First-principles data

amorphous In-Zn oxide (In:Zn = 1:2), O atom (neighbours Zn at 1.91 Å (which has 4 O), Zn at 1.98 Å (5 O), In at 2.07 Å (6 O), Zn at 2.12 Å (5 O)), defect-free, quenched sample 2, 1 eV broadening, energy scale calibrated to ZnO's measured peak by r²SCAN with a full core hole (remark: not checked against measurements; a learned potential made the glass) -> O K-edge absorption cross section at the 1st of 2 peaks 0.78 Mb, absolute height of the 2nd of 2 peaks in the oxygen K-edge absorption spectrum 1.01 Mb